Calculated properties

At the DFT (r2SCAN) level, Ir2Hg5 (C2/m) (on the lattice of Ir2Ag5) shows a mean distance to the nearest neighbour of 2.756 Å and a mean distance from the Hg site to its 12 nearest neighbours of 2.870 Å.